Calculated properties

Formula, Space group, System, Method, Result
CaScO(BO3), Pnma, "Ca vacancy migration, ion charge: 2, path: the easiest", HSE06 on a learned potential's paths, activation barrier for hopping 1.55 eV
ordered Sr0.5Ca1.5Sn(011) surface, Pmc2_1, "top layer SrSn, then Ca, from the bulk band edges", r²SCAN, ionization potential (IP) 3.12 eV
TiPt8(110) surface, I4/mmm, "top layer 3 Pt, then TiPt2", r²SCAN, mean of the two principal surface stresses (tension positive) 2.2 N/m
La8SnBi5(001) surface, I-4, "top layer 2 La, then 2 Bi and, on the other side, top layer Sn, then 2 La", r2SCAN+rVV10, average surface energy 0.97 J/m^2; mean direction-averaged surface stress (tensile positive) 0.3 N/m